Calculated properties

When an In atom (bonded to 5 O; to 4 O without the defect; 2.53 Å from the defect) at interstitial H (charge +1; as a hydroxyl; nearest metals Zn at 2.4 Å, In at 2.5 Å, Zn at 2.6 Å, In at 2.7 Å and Ga at 3.0 Å) in amorphous In-Ga-Zn oxide (In:Ga:Zn = 4:2:3) is calculated with r2SCAN (remark: such values missed their lab check, which had only other elements; a learned potential made the glass), the ¹¹⁵In nuclear quadrupole coupling constant (C_Q) is 308 MHz and the asymmetry η$_{Q}$ of the quadrupole coupling tensor is 0.49.

We ran ωB97M-V/SMD//B3LYP-D4 on the first intermediate in the aqueous cleavage of the Si-Si bond of SiH(OSiH3)2-SiH3 (a cluster model of silicon's native oxide) by OH⁻ (3 further explicit waters, etchant at 1 mol/L, associative path; at this point: adduct) and found that its Wiberg bond index of the Si–Si bond to the leaving group is 0.90, its partial charge on the central Si from IAO population analysis is 1.22 e and its net atomic charge of the leaving Si from IAO population analysis is 0.28 e.

When Cr-doped tetragonal (P42/nmc) ZrO$_{2}$ with Cr on 18.8% of cation sites and compensating vacancies on 4.69% of O sites (fully relaxed, single Zr$_{26}$Cr$_{6}$O$_{61}$ SQS) is calculated with r2SCAN+rVV10 (remark: the tetragonal cell is distorted, and is tetragonal only on average), the volume per cation site is 32.64 Å³ and the total magnetic moment of the cell (spin only, ferromagnetic initialization) is 18 Bohr magnetons.

We ran HSE06 on r2SCAN geometries on a Zn atom (neighbours O at 1.97, 2.00, 2.01 and 2.05 Å; H at 1.78 Å; nearest metal Zn at 2.62 Å; 1.78 Å from the defect) at interstitial H (charge 0; as H on metal; nearest metals Zn at 1.8 Å, Zn at 1.8 Å, Zn at 2.0 Å, Zn at 2.6 Å and Ga at 2.8 Å) in amorphous gallium-zinc oxide (1:2 Ga:Zn) (remark: a learned potential made the glass; the structure isn't a minimum in HSE06; this form is never the stable one in HSE06) and found that its spin-up minus spin-down s-electron count in the atomic PAW sphere is -0.013 electrons, its atomic p spin population (PAW sphere) is 0.000 electrons and its net spin of d character in the atom's projector augmented-wave sphere is 0.063 electrons.

When the gas-phase reaction BH2Et → BH3 + C2H4 is calculated with ωB97M-V//PBE0-D3(BJ) (remark: not checked against measurements), the ΔH$_{rxn}$ at 298 K is 142.0 kJ/mol, the reaction free energy at 298 K and 1 bar is 105 kJ/mol, the reaction free energy at 500 K and 1 bar is 79 kJ/mol and the reaction free energy at 700 K and 1 bar is 54 kJ/mol.

When wurtzite GaN with Zn on 12.5% of the cation sites and Mo on 4.17% of the cation sites (stress-free, one quasi-random Ga40Zn6Mo2N48 cell) is calculated with r2SCAN (remark: not checked against measurements), the electromechanical coupling coefficient k_t² is 1.3 %.

When (0001) cleavage through a layer of substitutional Ni on Co sites in cobalt metal in P6$_{3}$/mmc (4.78 Ni atoms/nm² (1 per 4 primitive surface cells), charge-neutral supercell, cleaved between atomic layers 1.98 Å apart) is calculated with RPBE on rescaled PBEsol geometries (remark: not checked against measurements), the rigid ΔW$_{sep}$ per Ni atom (doped minus pure crystal) is -0.08 eV, the peak tensile stress in unrelaxed cleavage, approximated by the stress at PBEsol's peak-stress opening is 28.7 GPa and the relative shift of the maximum traction from the pure-crystal value, estimated at the opening of maximum traction in PBEsol is -0.7 %.

We ran PBEsol ΔSCF on r2SCAN+rVV10 geometries on a Cl atom (in CH3AlCl; bonded to Al) of reacted AlMe2Cl (split into CH3AlCl (on Si) and CH3 (on Si)) on bare Si(100), with buckled dimers (p(2×2)) (coverage 0.85 per nm²) (remark: its lab check passed, but had no case like this; other products may be lower) and found that its Cl 2p3/2 BE (vs. E$_{vac}$ of the adsorbate-free surface, one-point calibration to experiment) is 203.37 eV.

We ran r2SCAN with HSE06 band edges on the point defect Sb$_\text{B}$ in Al$_{7}$BN$_{8}$ in Cm (ordered alloy) (remark: a charge may not be stable; such peaks were too low in GaN) and found that its luminescence band maximum for radiative capture of a hole by the defect with charge +1 is 1.74 eV.

We ran r2SCAN on an O atom (bonded to 2 In and 1 Ga; 1.96 Å from the defect) at interstitial H (charge -1; as a hydroxyl; nearest metals Zn at 2.5 Å, In at 2.8 Å, In at 2.8 Å, Ga at 3.0 Å and Ga at 3.1 Å) in amorphous In-Ga-Zn oxide (In:Ga:Zn = 4:1:1) (remark: such values missed their lab check; a learned potential made the glass; it may ionize in a larger cell; metals trap two of the electrons, and in HSE06 such forms are almost never as stable as charge +1) and found that its NQCC C_Q for ¹⁷O is 3.09 MHz and its asymmetry η$_{Q}$ of the quadrupole coupling tensor is 0.22.

We ran rev-vdW-DF2 on CH2CO adsorbed on Si-terminated MnP-type RhSi(011) (axes b < a < c) and found that its adsorption-induced change in zero-point energy is 0.09 eV, its net charge of the adsorbed species by Bader analysis is -1.13 e, its ΔΦ (after minus before adsorption) at one adsorbate per 1.58 nm² is -0.11 eV and its upper end of the adsorbate's harmonic vibrational spectrum is 3040 cm-1.

We ran HSE06 (partly with r2SCAN force constants) + T-matrix and Boltzmann transport on the point defect Li$_\text{In}$ in bixbyite diindium trioxide (In site with C2 symmetry, charge state -2, free-carrier scattering neglected) (remark: the same calculation in r2SCAN missed its lab check on dopants that give free carriers; the defect's scattering is probably a little low; the change in the bonds probably reaches beyond the atoms calculated; rough, as an atom is too loosely held to be harmonic) and found that its critical defect density n$_{c}$ for a 10% loss of lattice thermal conductivity (LTC) at room temperature is 3.6e+19 per cm³ and its critical defect density n$_{c}$ for a 50% loss of lattice thermal conductivity (LTC) at room temperature is 6e+20 per cm³.

We ran RPBE//rev-vdW-DF2 on an atomic Cl adlayer on the Ni/Si-terminated NiSi(010) surface (b < a < c) (simulation cell of 1.16 nm² in the surface plane) (remark: not checked against measurements) and found that its average formation energy per adsorbate with respect to Cl$_{2}$ gas, 11.3 adsorbates/nm² is -1.05 eV.

When Ag on B's site in h-BN in P63/mmc (in the growth that favours it most, with chemical potentials relative to the elements of 0 eV for Ag and -1.77 eV for B) is calculated with r2SCAN+rVV10 with HSE06 band edges (remark: not converged with the cell's size; an unsure finite-size correction; not checked against measurements), the ΔE$_{f}$(q = -3) with the Fermi energy at the VBM is 20.86 eV.

When gas-phase dissociative attachment (e + GaCl$_{2}$(AsH$_{3}$) → AsH$_{3}$ + GaCl$_{2}$⁻) is calculated with CCSD(T)//ωB97X-D3(BJ) (remark: not checked against measurements), the thermochemical threshold E$_{th}$(0 K) is -2.77 eV.

When the removal of one surface atom as HfCl4(g) on hydroxylated monoclinic HfO2(-111), with 2.3 terminal OH and 2.3 bridging OH per nm², after adsorbing 6.1 HCl per nm² (1.31 nm² cell) is calculated with RPBE//r2SCAN+rVV10 (remark: not checked against measurements; an upper bound), the energy required for removal at the least strongly held site found, any ligands being taken from the surface is 2.40 eV.

We ran ωB97M-V/SMD//B3LYP-D4 on F⁻-induced Ge-Ge bond breaking in GeH(GeH$_{3}$)(OH)-GeH$_{3}$ (a germanium cluster model) in water (3 additional explicit water molecules, 1 M etchant, direct pathway without adduct formation) (remark: this method missed its lab check) and found that its ΔG of the reactant complex vs. separated reactants (25 °C) is 28.9 kJ/mol, its free energy of activation for step 1 (Ge-Ge bond rupture with Ge-F bond formation) relative to the separate reactants at 25 °C is 115.5 kJ/mol, its Gibbs free energy change from the separated reactants to the bond-cleaved intermediate bearing a new group on the central atom at 25 °C is 105.2 kJ/mol, its G$_{rel}$ of the 2nd TS (H transfer, 25 °C, reference: reactants at infinite separation) is 126.4 kJ/mol and its relative free energy of the product complex (PC) at 25 °C, with the sum of the isolated reactants set to zero is 44.3 kJ/mol.

When O at the (10-12)[1-210] symmetric tilt grain boundary in hcp Ru (substituting for Ru 1.9 Å from the boundary plane, one solute atom per 0.69 nm²) is calculated with r2SCAN (remark: this method missed its lab check; the solute relaxes over 1 Å off that site), the solute binding energy relative to an interstitial site in bulk Ru, negative if bound is 0.09 eV.

When Mo self-diffusion along the Σ17 (530)[001] symmetric tilt grain boundary in bcc Mo is calculated with r2SCAN (remark: this method missed its lab check; may depend on the cell's width), the E$_{m}$^SIA along [3-50] for Mo is 1.33 eV.

When the reaction OH* + aniline → NHPh* + H2O (surface group's replacement) on hydroxylated wz-ZnO(0001) with 5.6 bridging OH per nm² (1.08 nm² slab cell) is calculated with rev-vdW-DF2//r2SCAN+rVV10 (remark: not checked against measurements; the polar slab has an unscreened field; the product isn't quite the equation's), the ΔE‡ measured from the infinitely separated reactants is -1.11 eV and the reverse activation energy from the adsorbed products is 0.01 eV.

When N at a vacancy trap on the Au sublattice of gold dialuminide in Fm-3m (N coordinated by 4 Al, vacancy formation energy included, N referenced to N$_{2}$ gas and removed Au to elemental Au) is calculated with r2SCAN+rVV10 on rescaled r2SCAN geometries (remark: not checked against measurements), the dissolution energy neglecting zero-point vibrations is 1.86 eV and the energy of dissolution (r2SCAN ZPVE included) is 1.86 eV.

We ran r2SCAN+rVV10//rev-vdW-DF2 on H elimination from cyclo[CCHCH$_{2}$CH$_{2}$CHCHCHCH]* to give cyclo[CCHCH$_{2}$CHCHCHCHCH]* + H* on the Si-terminated (011) face of IrSi (b < a < c) (remark: not checked against measurements) and found that its ΔE$_{r}$ (each adsorbed species calculated separately) is -0.13 eV.

We ran rev-vdW-DF2 on CpH adsorbed on Al-terminated RuAl(100) and found that its minimum adsorbate–surface C–Al distance is 2.11 Å and its longest carbon-carbon bond length in the adsorbate is 1.55 Å.

When gaseous SiH3(NHtBu) (name: (tert-butylamino)silane) is calculated with ωB97M-V//ωB97X-D3(BJ), the change in cation energy upon geometry optimization from the neutral structure is -0.44 eV.